Simulation summary

crystal & case & functional & remark & binding energy (positive if bound) relative to interstitial F 3.4 Å into the amorphous Al2O3 (Fermi level at the VBM of InAs) [eV] & binding energy (positive if bound) relative to interstitial F 3.4 Å into the amorphous Al2O3 (Fermi level at mid-gap of InAs) [eV] & binding energy (positive if bound) relative to interstitial F 3.4 Å into the amorphous Al2O3 (Fermi level at the CBM of InAs) [eV] \\
\hline
V_O+F near the interface of Al2O3 and In-terminated InAs(001) & 0.4 Å into the amorphous Al2O3 from interface 1, the upper cation-terminated (001) face of InAs against Al2O3 & r2SCAN meta-GGA & one site in one model; includes a wider rearrangement of the stack; a lower structure may be missing; not checked against measurements & 1.99 & 1.99 & 1.99 \\